Computed values

ZrTeS4, antimony at the tellurium position in a sheet, substituted fraction x = 1/6
functional: r2SCAN
electron work function: 6.1 eV

Mg2Pt5Sb (space group No. 55), lead at the antimony position, substituted fraction x = 1/4
functional: HSE06
mean density of states in a window of roughly ±0.4 eV centred on E_F: 0.253 states/eV per atom

NaPd3Ge2 (space group No. 74), platinum at the palladium position (site 2 of 2), substituted fraction x = 1/18
functional: r2SCAN
lattice parameter a: 7.281 Å
b lattice parameter: 10.02 Å
unit-cell edge length c: 5.815 Å
average nearest-neighbor distance at the 4-coordinate dopant site: 2.512 Å
relative change in mean atomic volume: 0.154 %

Te2SeO7, bismuth at the tellurium position in a sheet, substituted fraction x = 1/8
functional: HSE06
conduction band minimum below the vacuum level: 7.7 eV

Rh2ZnGe (space group No. 123)
functional: HSE06
mean density of states in a window of roughly ±0.2 eV centred on E_F: 0.292 states/eV per atom
Fermi velocity averaged over the Fermi surface: 5.537 10⁵ m/s

YAlO3 (space group Pnma), Ge substituting for Al, 1 in 8
functional: r2SCAN
lattice parameter a: 5.397 Å
b lattice parameter: 7.430 Å
unit-cell edge length c: 5.207 Å
average nearest-neighbor distance at the 6-coordinate dopant site: 2.037 Å
relative change in mean atomic volume: 2.576 %

SrSbO2Cl (space group No. 11), (110)-oriented surface, 10.5 Å thin film
functional: r2SCAN+rVV10
specific surface energy: 0.5 J/m2

Nb4NiP (space group P4/mcc), (101) surface, 7.7 Å film
functional: HSE06
electron work function: 4.1 eV

CoCuIn2 (space group No. 191), neutral indium on the cobalt site, 36-atom simulation cell
functional: r2SCAN
mean density of states in a window of roughly ±0.4 eV centred on E_F: 0.375 states/eV per atom
spin polarisation in the vicinity of the Fermi level: -20.91 %
cell spin magnetic moment: 11.19 μ_B
maximum local spin moment: 1.612 μ_B

SrTiNiAs2 (space group No. 119)
functional: HSEsol
remark: doubtful
calculated lowest direct bandgap: 0.588 eV

FeCo2AlC (space group No. 10), molybdenum at the iron position, substituted fraction x = 1/6
functional: HSE06
mean density of states in a window of roughly ±0.4 eV centred on E_F: 0.179 states/eV per atom
spin polarisation in the vicinity of the Fermi level: 8.20 %
cell spin magnetic moment: 28.1 μ_B
maximum local spin moment: 2.458 μ_B

Hf2Ni4ZnGa, (10-10) slab, thickness ≈ 10 Å, Pt substituted for the outermost Ni
functional: MS-B86bl
electron work function: 4.1 eV

Co4PtNi (space group No. 191), (11-20)-oriented surface, 4.0 Å thin film
functional: PBEsol
magnetic moment: 1.4 Bohr magnetons per atom

La3Au4Sn2 (space group No. 12)
functional: r2SCAN
minimum distance between any two atoms: 2.757 Å

MgV3O4F4 (space group Pm), neutral O vacancy (site 3 of 4), 24-atom cell
functional: HSE06
calculated maximum bandgap in the neighbourhood of the Fermi energy: 0.990 eV
calculated HOMO-LUMO gap: 0.990 eV
cell spin magnetic moment: 12 μ_B
maximum local spin moment: 2.099 μ_B

Ta4ScV7 (space group P2/m), far pair
functional: PET-OMat-S (machine-learned potential)
defect–defect interaction energy (negative if attractive): -0.029 eV

MgZr9In2 (space group No. 123)
functional: HSE06
mean density of states in a window of roughly ±0.4 eV centred on E_F: 0.745 states/eV per atom

Ti4V3C2N5 (space group No. 2), neutral vanadium vacancy (next to 2 C and 4 N), 28-atom simulation cell
functional: LDA
mean density of states in a window of roughly ±0.4 eV centred on E_F: 0.392 states/eV per atom

CsLi2Sb (space group Pmmn)
functional: r2SCAN+SOC
remark: doubtful
directional harmonic mean hole mass ⟨1/m_h*⟩⁻¹: 0.403 m0

In2PN (space group No. 26)
functional: r2SCAN
calculated band gap E_g: 0.0 eV

Ga3AlN4 (space group Cm), (010) surface, 7.9 Å film
functional: r2SCAN+D3(BJ)
remark: doubtful: it includes the strain energy of another functional's geometry
specific surface energy: 2.3 J/m2

KH3O2 (space group No. 14), cesium at the potassium position, substituted fraction x = 1/8
functional: PET-OMat-S (machine-learned potential)
energy of substitution: 0.3 eV

VWIr2 (space group No. 123)
functional: HSE06
mean density of states in a window of roughly ±0.4 eV centred on E_F: 0.584 states/eV per atom

Mg3La4Ag (space group P4/mmm), neutral N interstitial, 32-atom cell
functional: r2SCAN-L
mean density of states in a window of roughly ±0.4 eV centred on E_F: 0.962 states/eV per atom